First-principles data

cubic Rb2PtH6(110) slab (Fm-3m), film thickness 8.9 Å
functional: r2SCAN
surface energy: 0.22 J/m2

orthorhombic ordered Hf0.5ZrTi0.5N (Amm2)
functional: r2SCAN
density of states within about 0.4 eV of the Fermi level: 0.469 states/eV per atom

monoclinic ordered In0.6Ga0.4P0.8Sb0.2(010) slab (Cm), film thickness 6.2 Å
functional: HSE06
calculated smallest direct gap: 1.280 eV

orthorhombic Sr2Ir3AgGa4 (C222), substitutional silicon impurity at the gallium site (site 3 of 3), site fraction 1/12
functional: r2SCAN
substitution energy: -0.42 eV

monoclinic AgCuAu2Sn2 (C2/m), substitutional cadmium impurity at the silver site, site fraction 1/6
functional: HSE06
density of states within about 0.4 eV of the Fermi level: 0.275 states/eV per atom

triclinic NaInSb (P1), substitutional tin impurity at the antimony site (8-fold site), site fraction 1/12
functional: SevenNet-l3i5+D3(BJ) (machine-learned potential)
remark: doubtful
substitution energy: 0.40 eV

tetragonal Pd4Ni4Pt (I4/mmm)
functional: LDA
remark: doubtful: it includes the strain energy of another functional's geometry
energy of mixing from Pd4Ni5 and Pd4Pt5 in the I4/mmm structure: 0.347 meV/atom

orthorhombic ordered Cs2PbCl2I1.5Br0.5 (Amm2)
functional: optB88-vdW
formation energy: -1.98 eV/atom